DFT results

Calculations on cubic perovskite BaO₃V with r²SCAN+U+rVV10 yield a largest local moment of 0.93 μB, a volume magnetization μ0M of 0.19 T, an abs(P(EF)) of 100 % and an energy by which FM order is favored over the best competing order of 18 meV per magnetic atom. Calculations on Rb3Mo2Br9 (space group P63/mmc) with r²SCAN+rVV10 yield a largest local moment of 1.86 μB and a volume magnetization μ0M of 0.00 T. With DFT-PBE, we obtain for NiSc₄Te₂ (space group I4/mcm) a largest local moment of 0.05 μB, a volume magnetization μ0M of 0.03 T, an abs(P(EF)) of 17 % and an energy by which FM order is favored over the best competing order of 0.0 meV per magnetic atom. With DFT-r2SCAN, we obtain for Cl₆NaOs₂ (space group C2/m) a largest local moment of 0.36 μB, a volume magnetization μ0M of 0.00 T and an energy by which FM order is favored over the best competing order of 0.0 meV per magnetic atom. Calculations on AgF₆U (space group P4₂/m) with DFT-r2SCAN yield a largest local moment of 0.88 μB, a volume magnetization μ0M of 0.00 T and an energy by which FM order is favored over the best competing order of -3 meV per magnetic atom. With DFT-r2SCAN, we obtain for CrFe₂MgO₆ (space group Pna2₁) a largest local moment of 3.68 μB, a volume magnetization μ0M of 0.00 T and an energy by which FM order is favored over the best competing order of -140 meV per magnetic atom. Calculations on Co₂Cs₃F₉ (space group P1) with r²SCAN+U (remark: the magnetic order is undecided) yield a largest local moment of 3.06 μB, a volume magnetization μ0M of 0.36 T and an energy by which FM order is favored over the best competing order of 0.0 meV per magnetic atom. With DFT-r2SCAN, we obtain for Ba₂O₆PuTa (space group Fm3̄m) (remark: the magnetic order is undecided) a largest local moment of 4.26 μB, a volume magnetization μ0M of 0.37 T and an energy by which FM order is favored over the best competing order of 0.0 meV per magnetic atom.